V_O filled by one H in amorphous In-Sn-O, In:Sn = 5:1, site-averaged
functional: r²SCAN
remark: a learned potential made the glass; not checked against measurements; the RPA puts such levels lower in energy; some of its traps are shallow in r2SCAN, and may ionise in a larger cell; leaves out sites that trap nothing; at some sites another trap is over 1 eV lower
(-/+) level's depth below the conduction band minimum: -1.39 eV
(+1/-1) charge transition level below the conduction band minimum, after any downhill hop in each charge state: -1.57 eV

amorphous Ga-Zn mixed oxide with a molar Ga-to-Zn ratio of 1:2, O atom (bonded to 1 Ga and 3 Zn at 1.84 to 2.30 Å), defect-free, melt-quenched sample 3
functional: r²SCAN
remark: such values missed their lab check; a learned potential made the glass
C_Q(¹⁷O): 3.26 MHz
η<sub>Q</sub>: 0.61

amorphous In-Ga oxide (In:Ga = 2:1), In atom (bonded to 6 O at 2.10 to 2.33 Å), defect-free, quenched sample 4
functional: r²SCAN
remark: such values missed their lab check, which had only other elements; a learned potential made the glass
¹¹⁵In NQCC (C_Q): -149 MHz
η<sub>Q</sub>: 0.84

amorphous In-Ga-Zn oxide (In:Ga:Zn = 2:1:2), Zn atom (bonded to 4 O; 3.83 Å from the defect) at interstitial H (charge +1; as a hydroxyl; nearest metals Zn at 2.5 Å, Ga at 2.5 Å, Zn at 2.5 Å, In at 2.7 Å and In at 2.7 Å)
functional: r²SCAN
remark: not checked against measurements; a learned potential made the glass; includes a lasting rearrangement of the glass; without the cell's charged background, about 0.2 eV higher per unit of positive charge; with the core hole its sign may differ
initial-state ΔBE(Zn 1s) vs. the Zn mean in the defect-free film: 0.26 eV
initial-state contribution to the Zn 1s binding energy shift, referenced to the same atom with no defect present: -0.03 eV

pristine Re(0001), ordered monolayer of the thiol C4H10S (R-SH → RS* + ½ H2, R = butyl), coverage 4.36 molecules nm⁻², 2 per surface cell
functional: BEEF-vdW on rev-vdW-DF2 geometries
remark: not checked against measurements
energy change per molecule on reaction of the gas with the uncoated surface (negative if energy is released): -1.85 eV
work function of the surface without the monolayer: 5.23 eV

C<sub>2</sub>H<sub>6</sub> on the Al/Cu-terminated η2-CuAl(001) surface, with a the longest and b the shortest cell axis
functional: RPBE//rev-vdW-DF2
remark: the same calculation in rev-vdW-DF2 missed its lab check
adsorption energy ΔE<sub>ads</sub> (exothermic negative): 0.11 eV
reaction energy of formation from gaseous CH<sub>4</sub> and gaseous H<sub>2</sub>: 0.93 eV

alpha-alumina (space group R-3c), nickel at the aluminum position, charge -1, spin 1, about C3 symmetry, nucleus: Ni with 6 O at 1.98 to 2.07 Å, part of the defect and with the most spin
functional: DD-PBE0 on HSE06 geometries
remark: not checked against measurements
nuclear quadrupole coupling constant e²qQ/h of ⁶¹Ni: -0.44 MHz

bare Co(0001), O atom (bonded to 3 Co of the surface) of the adsorbed product of the step OMe* → O* + CH3* (earlier: OMe is adsorbed alone), coverage 1.19 per nm²
functional: r2SCAN ΔSCF on r2SCAN+rVV10 geometries
remark: not checked against measurements; the product may have lower forms
core-level O 1s binding-energy shift (relative to O bonded to H and C in gaseous MeOH, after adding the adsorbate-free surface's work function): -4.97 eV
initial-state part of the O 1s shift (relative to O bonded to H and C in gaseous MeOH, after adding the adsorbate-free surface's work function): 0.74 eV
final-state (screening) part of the O 1s shift (relative to O bonded to H and C in gaseous MeOH, after adding the adsorbate-free surface's work function): -5.71 eV

In-Ga-Zn oxide (amorphous, 1:1:4 metal atomic ratio), O atom (bonded to 1 Ga and 2 Zn; to 1 Ga and 3 Zn without the defect; 3.51 Å from the defect) at an O vacancy with one H 4.2 Å away (charge -1; as H on metal; the missing O was bonded to 4 Zn; the metals nearest to the vacant site are Zn at 1.5 Å, Zn at 1.7 Å, In at 2.1 Å, Zn at 2.7 Å and Zn at 3.3 Å)
functional: HSE06 on r2SCAN geometries
remark: such values missed their lab check; a learned potential made the glass; it may ionize in a larger cell; metals trap two of the electrons, and in HSE06 such forms are almost never as stable as charge +1
C_Q(¹⁷O): 4.06 MHz

bare Ge(100) p(2×2) surface with tilted dimers, C atom (bonded to 3 H and N; one of 8 alike) of intact adsorbed Hf(NMe2)4, coverage 0.78 × 10¹⁴ cm⁻²
functional: r2SCAN ΔSCF on r2SCAN+rVV10 geometries
remark: its lab check passed, but had no case like this
binding energy E<sub>b</sub> of the carbon 1s level with respect to the vacuum level of the surface without adsorbates (calibrated to one measured line): 290.92 eV

In3AlAs4 (space group P-43m), Cd on In's site, an ordered alloy
functional: DD-RSH-CAM
remark: this method missed its lab check
highest thermodynamically stable charge state: 0.00 e
minimum stable charge state: -1 e

reaction Mo(cyclo[CCHCHCHCH])(Cp)* → Mo(Cp)* + cyclo[CCHCHCHCH]* on Mo(111)
functional: rev-vdW-DF2
remark: this method missed its lab check; an adsorbate's ring lies on the surface, and has nearly left its metal; the barrier may be far too high, as the path may not begin at the reactant's lowest pose
barrier height from the adsorbed reactant to the transition state: 0.89 eV

amorphous In-Ga mixed oxide with a molar In-to-Ga ratio of 3:1, In atom (bonded to 5 O; 3.78 Å from the defect) at interstitial H (charge +1; as a hydroxyl; nearest metals In at 2.5 Å, In at 2.7 Å, In at 2.9 Å, In at 3.2 Å and In at 3.3 Å)
functional: r²SCAN
remark: not checked against measurements; a learned potential made the glass; without the cell's charged background, about 0.2 eV higher per unit of positive charge; with the core hole its sign may differ
initial-state ΔBE(In 1s) vs. the In mean in the defect-free film: -0.08 eV
initial-state contribution to the In 1s binding energy shift, referenced to the same atom with no defect present: -0.05 eV

ScAl<sub>7</sub>N<sub>8</sub> (space group Cm), zirconium at the aluminum position, ordered alloy, Wyckoff position 2a, coordinated by 4 N at an average distance of 1.91 Å, chemical potentials referenced to the elemental phases
functional: HSE
remark: a hybrid suits this metal reservoir poorly; not checked against measurements
formation energy ΔE<sub>f</sub> with the Fermi level at the center of the bandgap: 0.15 eV

gas-phase protolysis TaH3Cp2 + CH3SH → TaH3(CH3S)Cp + CpH
functional: transition-state theory with Eckart tunneling on PW6B95-D3(BJ)//ωB97X-D3(BJ)
remark: the same calculation in ωB97M-V missed its lab check on rates; part of the path wasn't followed, so the barrier may be higher
decadic logarithm of the reaction rate constant in cm³ per molecule per second at 100 °C in the high-pressure limit: -37.8
decadic logarithm of the reaction rate constant in cm³ per molecule per second at 200 °C in the high-pressure limit: -32.9
decadic logarithm of the reaction rate constant in cm³ per molecule per second at 300 °C in the high-pressure limit: -29.6
decadic logarithm of the reaction rate constant in cm³ per molecule per second at 400 °C in the high-pressure limit: -27.2

α-quartz silica, silver at the silicon position, total magnetic moment 0 μB for q = -1 and 1 μB for q = -2
functional: r²SCAN
remark: a lower electronic state was found; such barriers missed their lab check, and real ones can be far lower
classical electron-capture energy barrier from the crossing of the configuration-coordinate curves, initial charge -1: 1.13 eV
Marcus electron-capture barrier, q = -1: 0.56 eV
ΔE<sub>b</sub> for h⁺ capture (Marcus), initial charge state -2: 1.53 eV

NiAl (CsCl-type) Σ9[1-10](221) STGB with Co on Al sites, with 4.06 solute atoms per square nanometre
functional: r2SCAN + Landauer transport
remark: this method missed its lab check on pure metals' clean boundaries; a lower structure may exist; the functionals differ widely on the added resistance; what a magnetic solute adds depends strongly on the functional; may not be converged
solute-induced increase in specific grain boundary resistance: 0.18 fΩ m²
AR: 1.29 fΩ m²
1 − T̄ (T̄ = mean electron transmission probability): 57.8 %
conductance per area from the Landauer formula: 0.4472 ×10¹⁵ S/m²

rutile tin dioxide (space group P4<sub>2</sub>/mnm), indium at the tin position, Q = +1, S = 1, pseudo-C2v symmetry
functional: HSE
spin population summed over all In atoms: -0.01 electrons
spin population summed over all O atoms: 2.04 electrons
spin population summed over all Sn atoms: -0.03 electrons

a Si vacancy near the interface of Al2O3 on 4H-SiC(0001), 5.9 Å into the 4H-SiC from interface 1, the Si face, (0001), of 4H-SiC against Al2O3, at a site bonded to 4 C
functional: TASK
remark: one site in one model; shallow levels aren't counted; the defect moves or rebonds away from this site
stable charge state q at E<sub>F</sub> = E<sub>V</sub> (4H-SiC): 2 e
equilibrium defect charge with E<sub>F</sub> aligned to the bottom of the conduction band of 4H-SiC: -4 e

rearrangement of Hf(NH2)F3* into Hf(HF)(NH)F2* on the Hf/N termination of HfN(100)
functional: optB88-vdW//rev-vdW-DF2
remark: the same calculation in rev-vdW-DF2 missed its lab check; probably too high; no saddle, and the path may rise further
maximum energy along the proposed reaction path, relative to the adsorbed reactant: 3.01 eV

N on Si's site with added H near the interface of nitrided SiO2 on Si(001), 7.6 Å into the Si from interface 1
functional: HISS
remark: one site in one model; one charge is only metastable; the passivant doesn't stay bonded at the defect; the same calculation in HSE06 missed its lab check
+1/0 trap level above the silicon valence band edge: -0.22 eV

MoC (space group P-6m2), dissolved Pt, rich limits set by the pure elements or spontaneous vacancies, ignoring other compounds
functional: RPBE on r2SCAN geometries
remark: not checked against measurements
Mo-rich equilibrium activation enthalpy of interstitial diffusion, with its most stable site as the zero of energy: 8.39 eV
C-rich equilibrium activation enthalpy of interstitial diffusion, with its most stable site as the zero of energy: 8.76 eV

In-Ga-Zn oxide (amorphous, 1:2:1 metal atomic ratio), 20 non-hydroxyl O atoms (those within 4 Å of the defect) at an O vacancy holding two H (charge +2; as one H on metal and a hydroxyl; the missing O was bonded to 2 In, 1 Ga and 1 Zn; nearest metals Zn at 2.0 Å, In at 2.2 Å, In at 2.3 Å, Ga at 2.5 Å and In at 3.4 Å)
functional: r²SCAN
remark: not checked against measurements; a learned potential made the glass; without the cell's charged background, about 0.2 eV higher per unit of positive charge
average initial-state O 1s BE shift vs. the same atoms in the defect-free cell: 0.23 eV

(0001) face of ruthenium with 25% of its hcp hollows filled by oxygen in a 2×2 superstructure, surface Ru atom (bonded to O and 9 Ru, and to C of the adsorbate; 1.1 Å below the adsorbate-free surface's top heavy atom; one of 2 alike) beside intact adsorbed CF2, coverage 0.99 × 10¹⁴ cm⁻²
functional: PBEsol ΔSCF on r2SCAN+rVV10 geometries
remark: its lab check passed, but had no case like this; at best metastable, as a reacted form is lower
binding energy of the Ru 3d5/2 photoemission line (zero at the Fermi level, calibrated using one measured line): 280.06 eV
Ru 3d5/2 binding energy shift relative to the substrate peak: 0.07 eV

2H-MoS2 (space group P63/mmc), Cl on S's site next to N on S's site, 2H polytype, at the measured lattice, charge -1, Cs symmetry, local vibrational mode: the 3rd highest of 4
functional: r²SCAN
proportion of the vibrational mode's kinetic energy localised on the nitrogen of the defect: 0.85
fraction of the mode's kinetic energy on a Mo atom 2.00 Å from the defect's N atom (larger fraction of 2 such atoms): 0.04
kinetic energy fraction of the mode localized on the smaller contributor of the 2 Mo neighbors at 2.00 Å from the defect N: 0.04
kinetic energy fraction of the mode localized on a Mo neighbor at 1.96 Å from the defect N: 0.03
squared amplitude of the normalized mass-weighted eigenvector on a Cl atom close to the defect: 0.03
angle of the mode eigenvector to the crystallographic c axis at the defect's nitrogen atom: 6 degrees

Si0.5Ge0.5(100)-(2×1), with one Cl on each dimer atom, one impact of a neutral 35 eV Ar atom, incident along the normal, aimed at a point 0.1 Å from the middle of the widest gap between the top atoms, on a line that passes 1.85 Å from Ge 1.2 Å below the top and 0.23 Å from Ge 2.5 Å below the top, slab at 0 K, depths below the host's highest atom, negative above it
functional: r2SCAN molecular dynamics
remark: one trajectory, not a mean
potential energy gain after 1 fs: -0.03 eV
potential energy gain after 6 fs: 0.03 eV
potential energy gain after 11 fs: 0.31 eV
potential energy gain after 16 fs: 0.87 eV
potential energy gain after 21.1 fs: 1.19 eV
potential energy gain after 26.2 fs: 0.93 eV

Cu2O (space group Pn-3m), Mg on Cu's site, net spin 1 μB at charge 0 and 0 μB at charge -1, in a metastable form at charge 0
functional: DD-r2SCAN
remark: such barriers missed their lab check, and real ones can be far lower
classical electron-capture energy barrier from the crossing of the configuration-coordinate curves, initial charge 0: 0.15 eV
Marcus electron-capture barrier, q = 0: 0.09 eV

SiC (space group F-43m), C vacancy at the Si core of the 30° Shockley partial, Burgers vector 1/6⟨112⟩, line along ⟨110⟩, glide plane (111), core structure: glide set, with its core atoms paired along the line, one defect per 12.3 Å of line
functional: HSE06 on r2SCAN geometries
remark: not checked against measurements
ground-state charge of the core-segregated defect with E<sub>F</sub> at the middle of the band gap: 1 e
equilibrium charge state q in the bulk for E<sub>F</sub> = E<sub>VBM</sub> + E<sub>g</sub>/2: 2 e
charge transition level ε(+2/+1) at the dislocation core, relative to the bulk VBM: 1.03 eV
charge transition level ε(+1/0) at the dislocation core, relative to the bulk VBM: 1.18 eV
ε(+2/+1) − E<sub>VBM</sub> in the bulk: 1.75 eV
ε(+1/0) − E<sub>VBM</sub> in the bulk: 1.82 eV

amorphous In-Zn mixed oxide with a molar In-to-Zn ratio of 1:3, O atom (bonded to 1 In and 3 Zn; 3.58 Å from the defect) at interstitial H (charge -1; as a hydroxyl; nearest metals Zn at 2.4 Å, Zn at 2.9 Å, In at 2.9 Å, Zn at 2.9 Å and In at 3.0 Å)
functional: LAK on r2SCAN geometries
remark: such values missed their lab check; a learned potential made the glass; it may ionize in a larger cell; metals trap two of the electrons, and in HSE06 such forms are almost never as stable as charge +1; includes a lasting rearrangement of the glass
C_Q(¹⁷O): 2.47 MHz

monoclinic hafnium oxide, complex of tantalum at the hafnium position and hydrogen at an interstitial site, total magnetic moment 0 μB for q = 0 and 1 μB for q = -1
functional: r²SCAN
ΔQ (0/-1): 1.71 amu^½ Å
maximum atomic displacement between charge states 0 and -1: 0.13 angstrom

h-BN (space group P63/mmc), Be on B's site, at the measured lattice, charge 0, spin 1/2, about C2v symmetry, nucleus: N with 2 B at 1.44 Å and 1 Be at 1.58 Å, with the most spin
functional: HSE
local p-channel spin population (PAW-sphere projection): 0.307 electrons

reaction Si2H6* → 2 SiH3* on Si-terminated tetragonal MoSi2(112) precovered with 4.0 N(CH3)2 per nm², in-plane cell area 1.24 nm²
functional: rev-vdW-DF2
remark: this method missed its lab check on clean surfaces' barriers; an adsorbed state may be short-lived; the barrier may be too high, as the path starts above the reactants' lowest state
activation barrier for the back reaction starting from separately adsorbed products: 1.75 eV